Computed values

With r²SCAN, we obtain for C on Si's site next to interstitial Cr in diamond cubic Si in Fd-3m (net spin 5 μB at charge +1 and 4 μB at charge 0, in a metastable form at charge 0) (remark: the pair isn't bound at some charges; such barriers missed their lab check, and real ones can be far lower) a Marcus barrier height for electron trapping at the defect with charge +1 of 0.03 eV, a hole capture barrier E_b (classical, CCD, initial charge state q = 0) of 0.53 eV and a hole capture barrier from Marcus theory (initial charge state 0) of 0.68 eV. With HISS, we obtain for nitrogen incorporated on the carbon sublattice complexed with interstitial nitrogen (N_C–N_i) in 4H-carborundum (at the k site of the C sublattice, magnetization 1 μB (charge state +1) and 0 μB (charge state 0), metastable geometry in charge state 0) (remark: it has rearranged away from the named sites; other motions may carry the capture; the carrier changes its orbital on the way; such barriers missed their lab check, and real ones can be far lower) a Marcus barrier height for electron trapping at the defect with charge +1 of 0.05 eV. With r²SCAN, we obtain for lanthanum incorporated on the zirconium sublattice complexed with a vacancy on the oxygen sublattice (La_Zr–V_O) in ordered Hf0.5Zr0.5O2 in Pc, #7 (O site, CN = 1 Hf + 2 Zr, ⟨d⟩ = 2.11 Å, M = 0 μB (q = +1) and 1 μB (q = 0)) (remark: such barriers missed their lab check, and real ones can be far lower) a Marcus barrier height for electron trapping at the defect with charge +1 of 0.02 eV. With r²SCAN, we obtain for carbon incorporated on the oxygen sublattice complexed with interstitial hydrogen (C_O–H_i) in monoclinic gallium sesquioxide (at the O site with 3 Ga neighbors (average distance 1.91 Å), spin moment 1 μB in the +2 charge state and 0 μB in the +1 charge state, with the +1 charge state in a metastable structure) (remark: it has rearranged away from the named sites; one charge is never the lowest (negative U); such barriers missed their lab check, and real ones can be far lower) a Marcus barrier height for electron trapping at the defect with charge +2 of 0.02 eV.